DFT results

## gas-phase dissociation AlMe3⁻ → AlMe2⁻ + CH3
ωB97M-V//ωB97X-D3(BJ) results
remark: not checked against measurements; the ion is at best metastable
dissociation energy D_0: 2.51 eV